Ga3InSe4Te2 [Cm], neutral In_i center, relative to the pure elements, supercell of 30 atoms by PET-MAD-S 1.6 (machine-learned potential) → formation energy E_f 1.23 eV
Ga3NPSb [Cm], (010) facet, film 7.5 angstroms in thickness by DFT-HSE06 (remark: doubtful: it includes the strain energy of another functional's geometry) → surface energy σ 0.42 J/m^2
Mn2Fe3Co2 [C2/m], (110) surface, 7.6 Å film by PBEsol+DMFT → largest screened d-shell local moment in the paramagnetic phase 3.755 μB, maximum equal-time d-shell moment 3.864 μB
half-Heusler AsLiZn [F-43m], (110) facet, film 12.5 angstroms in thickness by r2SCAN+D3(BJ) → ionization potential 4.11 eV
rhenium molybdenum boride ReMoB4 [Cm] by DFT-PBEsol → V/N 8.9 Å3/atom
A15 Nb3Pt [Pm-3n], Cr substituting for Pt, 1 in 8 by DFT (LDA) → electronic density of states near the Fermi level (within about 0.4 eV) 1.010 states/eV per atom
SrSO3 [P21/m], (010) surface, 7.9 Å film by DFT-r2SCAN → average nearest-neighbor distance 1.728 Å, film thickness measured between the outermost atomic centers 7.476 Å, minimum atomic pair distance r_min 1.507 Å
intermetallic Fe7Co [I4/mmm] by DFT-PBEsol → net magnetic moment μ 2.21 μ_B/atom
SrCaAu2Ga2 [P-3m1] by PET-MAD-S 1.6 (machine-learned potential) → C44 25.60 GPa, Poisson's ratio νH in the Hill approximation 0.316, polycrystalline longitudinal elastic wave velocity vl 3.152 km s⁻¹, polycrystalline transverse sound velocity 1.634 km s⁻¹, elastic Debye temperature θD 190.2 K
NiCuS4, Cl substituting for S (site 2 of 2) in a sheet, 1 in 24 by DFT-r2SCAN → vacuum work function 5.25 eV
HfSe6Te2Zr3 [P3m1], S_Se center (site 2 of 6), sublattice concentration 1/24 by SCAN+rVV10 → electronic density of states near the Fermi level (within about 0.4 eV) 0.170 states/eV per atom
platinum palladium germanide Pt4Pd5Ge4 [P-1], neutral V_Pt center, supercell size: 26 atoms by vdW-DF3-opt1 → electronic density of states near the Fermi level (within about 0.4 eV) 0.360 states/eV per atom